Simulation summary

Ir(111), with a quarter layer of O in fcc hollows (2×2), recoil ejection of IrO from the surface, 9.908 eV outward recoil normal to the surface applied to all of IrO including shared ligands, one trajectory, 9 Ir-Ir and 2 O-Ir bonds to the surface, Ir 1.22 Å below the highest atom, A = 1.02 nm², T = 0 K
functional: r2SCAN molecular dynamics
IrO height at 17.04 fs relative to its initial position: 0.500 Å
IrO height at 38.04 fs relative to its initial position: 1.06 Å
IrO height at 59.04 fs relative to its initial position: 1.54 Å
IrO height at 83.04 fs relative to its initial position: 2.00 Å
IrO height at 115.93 fs relative to its initial position: 2.54 Å
IrO height at 154.93 fs relative to its initial position: 3.03 Å